layered hexagonal (held flat) GaN with Be on 8.33% of the cation sites and Ge on 8.33% of the cation sites (stress-free, one quasi-random Ga40Be4Ge4N48 cell) was studied in DFT (LDA) (remark: not checked against measurements), where its energy relative to the wurtzite phase equals 448.2 meV per formula unit.
Within r2SCAN with HSE06 band edges, the Pt interstitial (Ptᵢ) in ordered Mg₀.₂₅Zn₀.₇₅Se in P4̄3m (ordered alloy, under the most favorable growth conditions for the defect, Δμ_Pt = -0.18 eV relative to the elemental phase) (remark: a lower state may be missing; not checked against measurements) is found to have a formation energy with Fermi level at valence band top (charge +2) of 1.11 eV, a formation energy with Fermi level at valence band top (charge +1) of 1.44 eV, a formation energy with Fermi level at valence band top (charge 0) of 2.15 eV, a formation energy with Fermi level at valence band top (charge -1) of 5.39 eV, a formation energy with Fermi level at valence band top (charge -2) of 8.30 eV and a formation energy with Fermi level in mid gap of 2.15 eV.
Within PBE0-D3(BJ)//ωB97X-D3(BJ), the gas-phase dissociative ionization e⁻ + MgCp(tBu) → Mg(tBu) + Cp⁺ + 2 e⁻ (remark: not checked against measurements) is found to have a thermochemical threshold energy at 0 K of 11.64 eV.
An O atom (bonded to H and C; donating an H bond to O) of intact adsorbed HCOOH on hydroxylated (1̄11) facet of m-HfO₂ bearing 2.3 terminal and 2.3 bridging OH groups plus 2.3 adsorbed H₂O per nm² (surface coverage 0.76 nm⁻²) was studied in r2SCAN+rVV10 (remark: at best metastable, as a reacted form is lower), where its bond length O-H equals 1.11 Å, its bond length O-C equals 1.27 Å, its hydrogen-bond length from H to its acceptor (donated to O) equals 1.34 Å and its height above the adsorbate-free surface's top heavy atom equals 1.0 Å.
Si-N bond scission by aqueous H₃PO₄ in Si(NH₂)₂(OH)-NHSiH₃ (a model cluster for Si3N4) (2 additional explicit waters, etchant concentration 1 mol/L, associative mechanism, alternative to the lowest-energy path located) was studied in PBE0-D3(BJ)/SMD//B3LYP-D4 (remark: this method missed its lab check; rough, as a constrained structure stands in for a saddle; ωB97M-V's Si-N barriers are far below those from measured etch rates), where its Gibbs energy barrier at 25 °C (largest rise from the reactants or any minimum reached first) equals 47.6 kJ/mol.
Within DFT-PBEsol, diffusion of the interstitial B along the coincidence interface of tetragonal MoSi2(110) with Ta-terminated WC-type TaN(0001) (matched at 4:9 surface cells, rotated by 0.1°, TaN strained by 2.8% and 2.5%) (remark: the same calculation in r2SCAN missed its lab check; an idealized interface) is found to have a segregation energy from the same defect in bulk MoSi2 (negative if bound) of -1.79 eV.
Within DFT-PBEsol, the band of the O-H stretch of weakly hydrogen-bonded OH bonded to Si (the lower in wavenumber of 2 such; 2 modes per cell) at the reacting site before the step O-H* + SiMe3(NMe2) → O-SiMe3* + HNMe2 on α-cristobalite SiO₂(101) with a single-silanol density of 4.9 nm⁻² (1.6 nm² supercell) (remark: not checked against measurements; rough, from few k-points) is found to have an infrared intensity (per cell, summed over both in-plane directions) of 1100 km/mol.
A Te–Ga defect pair (Te_Si–Ga_Si) in diamond cubic elemental silicon in Fd3̄m (charge 0, spin 1/2, about C3v symmetry, nucleus: Si with 4 Si at 2.36 Å, 4.48 Å from the atom with the most spin, mean of 3 alike, the lower in isotropic coupling's size of 2 such) was studied in DD-PBE0 on HSE06 geometries (remark: the cell is far too small for this state; sensitive to the k-mesh), where its net spin on the atom (in its Voronoi cell) equals 0.002 electrons.
The reaction Hf(HCOO)* + 3 F* → Hf vacancy + HfF3(HCOO)(g) at a top Hf atom (originally bonded to 6 F) on glassy HfOF₂ (surface unit cell of 1.39 nm²) was studied in RPBE//r2SCAN+rVV10 (remark: not checked against measurements; one site of one small amorphous model), where its desorption energy of the etch product equals 0.84 eV.
Within DFT-r2SCAN, an In atom (bonded to 6 O at 2.11 to 2.37 Å) in a-In–Ga–Zn–O with cation ratio In:Ga:Zn = 3:2:1 (quenched structure 6, no defects) (remark: such values missed their lab check, which had only other elements; a learned potential made the glass) is found to have a quadrupole coupling C_Q of ¹¹⁵In of 199 MHz and a field-gradient asymmetry η of 0.20.
Within DFT-r2SCAN, a N–Al defect pair (N_O–Al_Zr) in monoclinic zirconium oxide (ground-state configuration in each charge state) (remark: the supercell may bias an open shell's anisotropy; not checked against measurements) is found to have a lowest principal value of the elastic dipole (positive if it expands the crystal) (charge +3, Fermi level at the valence band top) of -4.2 eV, a middle principal value of the elastic dipole (positive if it expands the crystal) (charge +3, Fermi level at the valence band top) of 4.5 eV and a highest principal value of the elastic dipole (positive if it expands the crystal) (charge +3, Fermi level at the valence band top) of 6.7 eV.
a Ga dangling bond (backed by three N) near the interface of SiO2 on the polar faces of GaN (0.7 Å into the GaN from interface 1, the Ga face, (0001), of GaN against SiO2, total charge 0, reaction: among the atoms of Ga-H + HF, a step that breaks Ga-H and F-H and forms Ga-F, Ga-H and H-H) was studied in RPBE (remark: one path at one site in one model; a more direct path may be much lower; an end point may not be fully relaxed; r2SCAN's zero-point terms may not suit the hybrids; not checked against measurements), where its energy of the transition state relative to the neutral passivated site alone and HF in the gas equals 0.04 eV.
Within rev-vdW-DF2, an ordered monolayer of the phosphonic acid C18H39O3P (R-PO(OH)2 → RPO3* + H2, R = octadecyl) on pristine Ta(110) (grafting density 4.35 molecules/nm², 1 per simulation cell) (remark: not checked against measurements) is found to have a reaction energy per molecule (from the uncoated surface and the gas, negative if favourable) of -5.22 eV, a reaction energy per area (from the uncoated surface and the gas, negative if favourable) of -22.7 eV/nm² and a work function of the uncoated surface of 5.04 eV.
Within DFT-r2SCAN, an As-on-Se substitution (As_Se) in zincblende zinc monoselenide (ground-state configuration in each charge state) (remark: not checked against measurements) is found to have an isotropic principal value of the elastic dipole (positive if it expands the crystal) (charge -1, Fermi level at the valence band top) of -0.1 eV.
Within DFT-HSE06, an Ag-on-Al substitution (Ag_Al) in wurtzite aluminium nitride (charge +1, spin 3/2, about C3v symmetry, nucleus: N with 3 Al at 1.88 to 1.90 Å and 1 Ag at 2.12 Å, 2.12 Å from the atom with the most spin, mean of 3 alike) is found to have an isotropic ¹⁴N hyperfine coupling a of 5.74 MHz, an axial ¹⁴N hyperfine coupling b (A∥ = a + 2b) of 7.66 MHz, a quadrupole coupling eQVzz/h of ¹⁴N of 4.37 MHz, a field-gradient asymmetry η of 0.01, a net spin on the atom (in its Voronoi cell) of 0.523 electrons and a net s spin on the atom (in its PAW sphere) of 0.013 electrons.
Within optB88-vdW//rev-vdW-DF2, Ru(cyclo[CCHCHCHCH]) on the mixed Al/Ru-terminated RuAl(110) surface (remark: the same calculation in rev-vdW-DF2 missed its lab check; an adsorbate's ring lies on the surface, and has nearly left its metal) is found to have a formation energy (against Ru(s), CH4(g) and H2(g)) of 5.52 eV.